Calculated properties

Calculations on a Ga atom (neighbours O at 1.81, 1.84 and 1.92 Å; H at 1.57 Å; nearest metal Zn at 2.94 Å; 1.57 Å from the defect) at an O vacancy holding one H (charge -1; as H on metal; the missing O was bonded to 2 Ga and 1 Zn; nearest metals Ga at 1.4 Å, Zn at 1.5 Å, Ga at 2.1 Å, Zn at 3.1 Å and Ga at 3.3 Å) in amorphous gallium-zinc oxide (2:1 Ga:Zn) with r2SCAN ΔSCF (remark: not checked against measurements; a learned potential made the glass; metals trap two of the electrons, and in HSE06 such forms are almost never as stable as charge +1; without the cell's charged background, about 0.2 eV higher per unit of positive charge) yield a core-level Ga 2p binding-energy shift (relative to its element's mean in the defect-free film) of -0.64 eV.

Calculations on a metal with a share of the trapped electrons at an O vacancy (charge 0) in amorphous In-Ga-Zn-O (In:Ga:Zn = 4:1:1) with LAK ΔSCF on r2SCAN geometries (remark: not checked against measurements; a learned potential made the glass; some sites aren't minima in HSE06) yield a core-level Ga 2p binding-energy shift (relative to its element's mean in the defect-free film, mean over 5 sites where that is Ga) of -0.30 eV, a core-level Ga 2p binding-energy shift (relative to its element's mean in the defect-free film, lowest of 5 sites where that is Ga) of -0.42 eV, a core-level Ga 2p binding-energy shift (relative to its element's mean in the defect-free film, highest of 5 sites where that is Ga) of -0.15 eV and a scatter (1σ) of the core-level Ga 2p binding-energy shift (over 5 sites where that is Ga) of 0.12 eV.

Calculations on a Ga atom (neighbours O at 1.79, 1.85, 1.90 and 1.93 Å; nearest metal Ga at 2.71 Å; 3.42 Å from the defect) at an O vacancy (charge +2; the missing O was bonded to 3 Ga; nearest metals Ga at 1.8 Å, Ga at 2.2 Å, Ga at 2.4 Å, Ga at 2.4 Å and Ga at 3.2 Å) in Ga<sub>2</sub>O<sub>3</sub> in the amorphous phase with LAK ΔSCF on r2SCAN geometries (remark: not checked against measurements; a learned potential made the glass; includes a lasting rearrangement of the glass; without the cell's charged background, about 0.2 eV higher per unit of positive charge) yield a core-level Ga 2p binding-energy shift (relative to its element's mean in the defect-free film) of 0.37 eV.

Calculations on a Ga atom (bonded to 1 H at 1.82 Å and 4 N at 1.97 to 2.02 Å; bonded to the added H; 5.8 Å into the GaN from the interface at the Ga face (0001) of GaN) at interstitial H (charge -1; 5.2 Å into the GaN from the interface at the Ga face (0001) of GaN) in a stack of SiO<sub>2</sub>/GaN system (polar GaN orientations) with PBEsol ΔSCF on HSE06 geometries (remark: atoms' shifts narrowly missed their lab check; one small model of the interface) yield a core-level Ga 2p binding-energy shift (relative to the same atom without the defect) of -0.67 eV, an initial-state part of the Ga 2p shift (relative to the same atom without the defect) of -0.65 eV and a final-state (screening) part of the Ga 2p shift (relative to the same atom without the defect) of -0.02 eV.

Calculations on a Ga atom (neighbours O at 1.79, 1.83, 1.85 and 1.89 Å; nearest metal Zn at 3.06 Å) in amorphous In-Ga-Zn-O (In:Ga:Zn = 2:1:1) (quenched sample no. 5, free of defects) with r2SCAN ΔSCF (remark: not checked against measurements; a learned potential made the glass) yield a core-level Ga 2p binding-energy shift (relative to its element's mean in the defect-free film) of -0.25 eV.

With LAK ΔSCF on r2SCAN geometries, we obtain for a Ga atom (with a share of the trapped electrons; neighbours O at 1.83, 1.83 and 1.93 Å; nearest metal Zn at 2.64 Å; 1.58 Å from the defect) at an O vacancy (charge 0; the missing O was bonded to 1 Ga and 3 Zn; nearest metals Ga at 1.6 Å, Zn at 1.6 Å, Zn at 1.9 Å, Zn at 2.5 Å and Zn at 3.3 Å) in amorphous In-Ga-Zn-O (In:Ga:Zn = 1:3:6) (remark: not checked against measurements; a learned potential made the glass) a core-level Ga 2p binding-energy shift (relative to its element's mean in the defect-free film) of -0.38 eV.

With PBEsol ΔSCF on r2SCAN geometries, we obtain for interstitial H in zinc-blende GaAs in F-43m (charge -1, atom: Ga with 1 H at 1.66 Å and 4 As at 2.44 to 2.91 Å, 1.7 Å from the defect) (remark: such values missed their lab check, which had only other elements; one k-point can split like atoms by about 0.3 eV) a core-level Ga 2p binding-energy shift (relative to the perfect crystal) of -0.68 eV.

Calculations on a metal with a share of the trapped electrons at an O vacancy (charge 0) in InGaZnO<sub>4</sub> in the amorphous phase with r2SCAN ΔSCF (remark: not checked against measurements; a learned potential made the glass; some sites may ionize in a larger cell; some sites include a lasting rearrangement of the glass) yield a core-level Ga 2p binding-energy shift (relative to its element's mean in the defect-free film, mean over 38 sites where that is Ga) of -0.40 eV, a core-level Ga 2p binding-energy shift (relative to its element's mean in the defect-free film, lowest of 38 sites where that is Ga) of -1.16 eV, a core-level Ga 2p binding-energy shift (relative to its element's mean in the defect-free film, highest of 38 sites where that is Ga) of 0.34 eV, a scatter (1σ) of the core-level Ga 2p binding-energy shift (over 38 sites where that is Ga) of 0.33 eV, a core-level Ga 2p binding-energy shift (relative to its element's mean in the defect-free film, mean over the 30 sites where it's bonded to 3 O) of -0.45 eV and a core-level Ga 2p binding-energy shift (relative to its element's mean in the defect-free film, mean over the 7 sites where it's bonded to 4 O) of -0.21 eV.

Calculations on a Ga atom (neighbours O at 1.79, 1.82 and 1.87 Å; H at 1.77 Å; nearest metal In at 3.18 Å; 1.77 Å from the defect) at an O vacancy holding two H (charge +2; as one H on metal and a hydroxyl; the missing O was bonded to 2 Ga and 1 Zn; nearest metals Ga at 1.8 Å, Zn at 1.9 Å, Ga at 2.0 Å, Ga at 3.2 Å and Ga at 3.4 Å) in amorphous In-Ga-Zn-O (In:Ga:Zn = 1:1:4) with r2SCAN ΔSCF (remark: not checked against measurements; a learned potential made the glass; without the cell's charged background, about 0.2 eV higher per unit of positive charge) yield a core-level Ga 2p binding-energy shift (relative to its element's mean in the defect-free film) of 0.41 eV.

With PBEsol ΔSCF on HSE06 geometries, we obtain for a Ga atom (bonded to 3 O at 1.78 to 1.81 Å and 1 F at 1.95 Å; bonded to the added F; 0.5 Å into the β-Ga2O3 from the interface) at an O vacancy with added F (charge +1; 1.1 Å into the β-Ga2O3 from the interface) in a stack of amorphous Al<sub>2</sub>O<sub>3</sub> on the (-201) surface of β-Ga<sub>2</sub>O<sub>3</sub> (remark: atoms' shifts narrowly missed their lab check; one small model of the interface; the glass has partly ordered) a core-level Ga 2p binding-energy shift (relative to the mean line inside the β-Ga2O3 without the defect) of 0.86 eV, an initial-state part of the Ga 2p shift (relative to the mean line inside the β-Ga2O3 without the defect) of 0.88 eV and a final-state (screening) part of the Ga 2p shift (relative to the mean line inside the β-Ga2O3 without the defect) of -0.02 eV.

With r2SCAN ΔSCF, we obtain for a Ga atom (neighbours O at 1.87, 1.89, 1.91, 1.93 and 2.00 Å; nearest metal Ga at 2.84 Å; 2.24 Å from the defect) at an O vacancy (charge +2; the missing O was bonded to 1 In and 2 Ga; nearest metals In at 2.2 Å, Ga at 2.2 Å, Ga at 2.3 Å, In at 3.4 Å and Zn at 3.4 Å) in amorphous In-Ga-Zn-O (In:Ga:Zn = 2:3:1) (remark: not checked against measurements; a learned potential made the glass; without the cell's charged background, about 0.2 eV higher per unit of positive charge) a core-level Ga 2p binding-energy shift (relative to its element's mean in the defect-free film) of 0.49 eV.

With r2SCAN ΔSCF on HSE06 geometries, we obtain for a Ga atom (bonded to 1 H at 1.54 Å and 3 N at 1.97 to 1.98 Å; 0.9 Å into the Al0.25Ga0.75N from the interface at the Ga face (0001) of Al0.25Ga0.75N) in a stack of Al<sub>2</sub>O<sub>3</sub>/Al<sub>0.25</sub>Ga<sub>0.75</sub>N(0001) interface (remark: atoms' shifts narrowly missed their lab check; one small model of the interface; the glass has partly ordered) a core-level Ga 2p binding-energy shift (relative to the mean line inside the Al0.25Ga0.75N) of -0.19 eV.

With r2SCAN ΔSCF, we obtain for a Ga atom (with a share of the trapped electrons; neighbours O at 1.83, 1.85 and 1.92 Å; nearest metal Zn at 2.51 Å; 1.6 Å from the defect) at an O vacancy holding one H (charge -1; as H on metal; the missing O was bonded to 2 Ga and 2 Zn; nearest metals Ga at 1.5 Å, Ga at 1.6 Å, Zn at 1.9 Å, Zn at 2.4 Å and Zn at 2.9 Å) in amorphous gallium-zinc oxide (1:1 Ga:Zn) (remark: not checked against measurements; a learned potential made the glass; metals trap two of the electrons, and in HSE06 such forms are almost never as stable as charge +1; without the cell's charged background, about 0.2 eV higher per unit of positive charge) a core-level Ga 2p binding-energy shift (relative to its element's mean in the defect-free film) of -0.37 eV.

With LAK ΔSCF on r2SCAN geometries, we obtain for a Ga atom (neighbours O at 1.82, 1.91, 1.95, 1.95 and 2.25 Å; nearest metal Zn at 2.98 Å) in amorphous In-Ga-Zn oxide (In:Ga:Zn = 2:1:2) (defect-free, quenched sample 2) (remark: not checked against measurements; a learned potential made the glass) a core-level Ga 2p binding-energy shift (relative to its element's mean in the defect-free film) of 0.09 eV.

With r2SCAN ΔSCF, we obtain for a Ga atom (neighbours O at 1.83, 1.85 and 1.85 Å; H at 1.68 Å; nearest metal In at 3.04 Å; 1.68 Å from the defect) at an O vacancy holding one H (charge +1; as H on metal; the missing O was bonded to 1 In, 1 Ga and 2 Zn; nearest metals Ga at 1.8 Å, Zn at 2.0 Å, Zn at 2.4 Å, In at 2.6 Å and Zn at 3.5 Å) in amorphous In-Ga-Zn-O (In:Ga:Zn = 2:1:3) (remark: not checked against measurements; a learned potential made the glass; without the cell's charged background, about 0.2 eV higher per unit of positive charge) a core-level Ga 2p binding-energy shift (relative to its element's mean in the defect-free film) of 0.34 eV.

Calculations on the Si-N pair (Si<sub>Ga</sub>–N<sub>i</sub>) in wurtzite GaN in P6<sub>3</sub>mc, no. 186 (charge 0, atom: Ga with 4 N at 1.84 to 1.95 Å, 2.7 Å from the defect) with r2SCAN ΔSCF (remark: such values missed their lab check, which had only other elements) yield a core-level Ga 2p binding-energy shift (relative to the perfect crystal) of -0.47 eV, an initial-state part of the Ga 2p shift (relative to the perfect crystal) of -0.41 eV and a final-state (screening) part of the Ga 2p shift (relative to the perfect crystal) of -0.06 eV.

With r2SCAN ΔSCF, we obtain for a Ga atom (with a share of the trapped electrons; neighbours O at 1.88, 1.92 and 1.96 Å; nearest metal In at 2.78 Å; 1.61 Å from the defect) at an O vacancy (charge 0; the missing O was bonded to 2 In and 1 Ga; nearest metals Ga at 1.6 Å, In at 2.0 Å, In at 2.6 Å, In at 2.9 Å and In at 3.7 Å) in amorphous indium-gallium oxide (3:1 In:Ga) (remark: not checked against measurements; a learned potential made the glass) a core-level Ga 2p binding-energy shift (relative to its element's mean in the defect-free film) of -0.49 eV.

Calculations on a Ga atom (neighbours O at 1.85, 1.91, 1.93, 1.95 and 1.96 Å; nearest metal Ga at 2.94 Å; 2.54 Å from the defect) at interstitial H (charge +1; as a hydroxyl; nearest metals Ga at 2.5 Å, Ga at 2.6 Å, In at 2.7 Å, In at 3.0 Å and In at 3.0 Å) in amorphous indium-gallium oxide (1:1 In:Ga) with HSE06 ΔSCF on r2SCAN geometries (remark: not checked against measurements; a learned potential made the glass; without the cell's charged background, about 0.2 eV higher per unit of positive charge) yield a core-level Ga 2p binding-energy shift (relative to its element's mean in the defect-free film) of -0.19 eV.

Calculations on the Ga-vacancy pair (Ga<sub>Al</sub>–V<sub>O</sub>) in corundum (Al<sub>2</sub>O<sub>3</sub>) (charge +2, atom: Ga with 5 O at 1.82 to 2.06 Å, part of the defect) with r2SCAN ΔSCF (remark: such values missed their lab check, which had only other elements) yield a core-level Ga 2p binding-energy shift (relative to Ga on Al's site at charge 0) of 1.22 eV, an initial-state part of the Ga 2p shift (relative to Ga on Al's site at charge 0) of 1.30 eV and a final-state (screening) part of the Ga 2p shift (relative to Ga on Al's site at charge 0) of -0.08 eV.

With HSE06 ΔSCF on r2SCAN geometries, we obtain for a Ga atom (neighbours O at 1.93, 1.93, 1.99 and 2.03 Å; H at 1.66 Å; nearest metal Zn at 3.12 Å; 1.66 Å from the defect) at an O vacancy holding two H (charge 0; as two H on metals; the missing O was bonded to 3 In and 1 Ga; nearest metals Ga at 1.9 Å, In at 2.3 Å, In at 2.3 Å, In at 2.4 Å and In at 3.5 Å) in amorphous In-Ga-Zn-O (In:Ga:Zn = 5:1:3) (remark: not checked against measurements; a learned potential made the glass) a core-level Ga 2p binding-energy shift (relative to its element's mean in the defect-free film) of 0.14 eV.

With HSE06 ΔSCF, we obtain for a Ga atom (bonded to 4 O at 1.76 to 1.92 Å; 5.9 Å from the defect's centre; 2.2 Å into the amorphous InGaZnO4 from the interface) at C on O's site with added H (charge +4; spin moment 1 μB; 0.4 Å into the amorphous InGaZnO4 from the interface) in a stack of all-amorphous Al<sub>2</sub>O<sub>3</sub>-on-InGaZnO<sub>4</sub> stack (remark: atoms' shifts narrowly missed their lab check; one small model of the interface; the mean of any spin-split line; includes a wider rearrangement of the stack; atoms move off their sites; a lower structure may be missing) a core-level Ga 2p binding-energy shift (relative to the mean line inside the amorphous InGaZnO4 without the defect) of 0.24 eV.

With r2SCAN ΔSCF on HSE06 geometries, we obtain for a Ga atom (bonded to 4 O at 1.83 to 1.85 Å; 5.4 Å into the β-Ga2O3 from the interface) in a stack of amorphous SiO<sub>2</sub> on the (010) surface of β-Ga<sub>2</sub>O<sub>3</sub> (remark: atoms' shifts narrowly missed their lab check; one small model of the interface) a core-level Ga 2p binding-energy shift (relative to the mean line inside the β-Ga2O3) of 0.03 eV.

Calculations on a Ga atom (with a share of the trapped electrons; neighbours O at 1.87, 1.87 and 1.91 Å; nearest metal In at 2.67 Å; 1.76 Å from the defect) at an O vacancy (charge 0; the missing O was bonded to 1 In, 2 Ga and 1 Zn; nearest metals In at 1.4 Å, Ga at 1.8 Å, Zn at 2.5 Å, Ga at 2.5 Å and Ga at 3.5 Å) in amorphous In-Ga-Zn-O (In:Ga:Zn = 1:2:1) with HSE06 ΔSCF on r2SCAN geometries (remark: not checked against measurements; a learned potential made the glass) yield a core-level Ga 2p binding-energy shift (relative to its element's mean in the defect-free film) of -0.43 eV.

Calculations on the Ga-Si pair (Ga<sub>Hf</sub>–Si<sub>Hf</sub>) in ordered Hf<sub>0.5</sub>Zr<sub>0.5</sub>O<sub>2</sub> in Pc, no. 7 (polar orthorhombic phase, Hf and Zr in alternate (001) planes, charge -1, atom: Ga with 6 O at 1.93 to 2.07 Å, part of the defect) with r2SCAN ΔSCF (remark: such values missed their lab check, which had only other elements) yield a core-level Ga 2p binding-energy shift (relative to Ga on Hf's site at charge -1) of -0.03 eV, an initial-state part of the Ga 2p shift (relative to Ga on Hf's site at charge -1) of -0.08 eV and a final-state (screening) part of the Ga 2p shift (relative to Ga on Hf's site at charge -1) of 0.05 eV.